DFT results

Within rVV10, TaMnSe3 [P21/m, monoclinic] (at 1 GPa) is found to have a longest distance from Mn to its first shell of neighbours of 3.030 Å and a change in volume of -2.470 %.

Within DFT-PBEsol, Mn2NiPdAl4 [Pmmm] is found to have a longest distance from Mn to its first shell of neighbours of 3.204 Å.

Within DFT-PBEsol, PtCoMnHf [Pmmm, orthorhombic] (-0.5% biaxial strain in the (001) plane) is found to have a longest distance from Mn to its first shell of neighbours of 2.799 Å and a strain normal to the (001) plane of 0.525 %.

Within rev-vdW-DF2, MnTe2 [Cmce, orthorhombic] (-0.8% biaxial strain in the (001) plane) is found to have a longest distance from Mn to its first shell of neighbours of 2.660 Å and a strain normal to the (001) plane of 1.006 %.

AlCo4Mn3 [Cmmm, orthorhombic] was studied in DFT-PBEsol, where its longest distance from Mn to its first shell of neighbours equals 2.432 Å.

NiPt4Mn3 [Cmmm, orthorhombic] (+2.4% uniaxial strain along [100]) was studied in DFT-PBEsol, where its longest distance from Mn to its first shell of neighbours equals 2.709 Å and its mean transverse strain equals -0.748 %.

RuCr3Mo2Mn2 [Pmmm, orthorhombic] (at 3 GPa) was studied in DFT-PBEsol (remark: doubtful), where its longest distance from Mn to its first shell of neighbours equals 2.957 Å and its change in volume equals -1.600 %.

Ni2Mn3Cr [Amm2, orthorhombic] (at 12 GPa) was studied in DFT-r2SCAN, where its longest distance from Mn to its first shell of neighbours equals 2.497 Å and its change in volume equals -3.884 %.

Within DFT-PBEsol, Mn3Al5 [Cmmm] (+0.75% biaxial strain in the (001) plane) is found to have a longest distance from Mn to its first shell of neighbours of 2.752 Å and a strain normal to the (001) plane of -0.614 %.

FeMn [Cmmm, orthorhombic] (-2.4% biaxial strain in the (010) plane) was studied in DFT-PBEsol (remark: doubtful), where its longest distance from Mn to its first shell of neighbours equals 2.470 Å and its strain normal to the (010) plane equals 2.236 %.

Within DFT-PBEsol, Mo6MnFeAl4C4 [Cm] (+2.4% uniaxial strain along [010]) is found to have a longest distance from Mn to its first shell of neighbours of 1.952 Å and a mean transverse strain of -0.626 %.

CoFe14Mn [Cmmm, orthorhombic] (+1% uniaxial strain along [100]) was studied in DFT-PBEsol, where its longest distance from Mn to its first shell of neighbours equals 2.417 Å and its mean transverse strain equals -0.340 %.

Al2Fe3Mn [Cmmm, orthorhombic] (at 2 GPa) was studied in DFT-PBEsol, where its longest distance from Mn to its first shell of neighbours equals 2.436 Å and its change in volume equals -0.943 %.

Within DFT-PBEsol, PtCo2Fe3Mn2 [C2/m, monoclinic] (+2.4% uniaxial strain along [001]) is found to have a longest distance from Mn to its first shell of neighbours of 2.503 Å and a mean transverse strain of -0.871 %.

MnBa2Se4 [Fmmm, orthorhombic] (-1% uniaxial strain along [100]) was studied in DFT-r2SCAN (remark: not the ground state), where its longest distance from Mn to its first shell of neighbours equals 2.581 Å and its mean transverse strain equals 0.253 %.

Zr8MnNi [C2/m] (+0.75% uniaxial strain along [010]) was studied in DFT-r2SCAN, where its longest distance from Mn to its first shell of neighbours equals 2.839 Å and its mean transverse strain equals -0.232 %.

Within r2SCAN+rVV10, C5Cl3MnO5Sn [P21/c, monoclinic] (-1% biaxial strain in the (001) plane) is found to have a longest distance from Mn to its first shell of neighbours of 1.855 Å.

AgMnTiS4 [Imma] (-1.5% biaxial strain in the (001) plane) was studied in DFT-r2SCAN, where its longest distance from Mn to its first shell of neighbours equals 2.668 Å and its strain normal to the (001) plane equals 2.401 %.

Within DFT-PBEsol, Co3Mn2Si [Cmmm, orthorhombic] is found to have a longest distance from Mn to its first shell of neighbours of 2.798 Å.

SnFeMn [Pnma, orthorhombic] (-2.4% biaxial strain in the (001) plane) was studied in DFT-PBEsol, where its longest distance from Mn to its first shell of neighbours equals 2.706 Å and its strain normal to the (001) plane equals 1.761 %.

Within DFT-r2SCAN, Al6Mn [Cmcm, orthorhombic] (-0.8% uniaxial strain along [010]) is found to have a longest distance from Mn to its first shell of neighbours of 2.608 Å and a mean transverse strain of 0.196 %.

MnO2 [Pnnm] was studied in DFT-PBEsol, where its longest distance from Mn to its first shell of neighbours equals 1.877 Å.

Within DFT-PBEsol, Ni7Co2Mn3 [Pmmm, orthorhombic] (at 12 GPa) is found to have a longest distance from Mn to its first shell of neighbours of 2.448 Å and a change in volume of -5.093 %.

Mn2SrN3 [Cmcm, orthorhombic] was studied in DFT-r2SCAN, where its longest distance from Mn to its first shell of neighbours equals 1.888 Å.